Simulation summary

Formula & Space group & Functional & Result \\
\hline
LiInGe2O6 & C2/c, no. 15 & DFT (r2SCAN) & formation energy from the elements -1.9 eV per atom \\
cesium rubidium platinum oxide Cs2RbPtO2 & Pnnm, no. 58 & r²SCAN+rVV10 & electron effective mass for density of states calculations 9.9 mₑ; electron effective density of states (Nc) at 300 K 7.8e+20 per cm³; separation between the lowest conduction band and the next one of the same spin 0.00 eV; hole effective mass mh* 7.4 mₑ; density of states effective mass of holes 9.1 mₑ; effective density of states at the valence band edge at 300 K 6.9e+20 per cm³ \\
CaPt2GaSn & P4/nmm & DFT (r2SCAN) & interband ε2 at 3 eV 6.4; interband ε2 at 5 eV 6.2 \\
CaLaZn2Ga2 & P-3m1 & DFT (r2SCAN) & Fermi-level density of states 0.45 per eV per atom \\
Mg-Pt-Zn compound Mg6PtZn & I4/mmm, no. 139 & DFT (r2SCAN) & Fermi-level density of states 0.28 per eV per atom \\
Ba4AgSe3 & Pmmm & r²SCAN+rVV10 & Vzz at the Ag nucleus -7.29 ×10²¹ V/m²; Ag-site field-gradient asymmetry parameter 0.04 \\
YSc2Pd3 & P4/mmm & DFT (r2SCAN) & cell volume per atom 19 Å3/atom \\
Ti-Nb-Mn compound Ti6NbMn2 & C2/m, no. 12 & DFT (r2SCAN) & interband ε2 at 3 eV 21; interband ε2 at 5 eV 9.7 \\